{"formula": "trigonal Cd3Hg3Se2Te4", "sg": "P3m1", "xc": "PBEsol", "remark": "doubtful", "C44 [GPa]": 12.26, "Poisson's ratio (Hill)": 0.375, "polycrystalline longitudinal elastic wave velocity vl [km/s]": 2.958, "transverse sound velocity vt of the polycrystalline aggregate [km/s]": 1.322, "elastic Debye temperature θD [K]": 139.5}
{"formula": "Ga5Al2SbAs6", "sg": "R3m", "xc": "SevenNet-0 (machine-learned potential)", "Voigt–Reuss–Hill shear modulus [GPa]": 23.84, "E_VRH [GPa]": 62.51, "C11 [GPa]": 90.37, "C12 [GPa]": 38.73, "C13 [GPa]": 35.19, "C33 [GPa]": 97.31}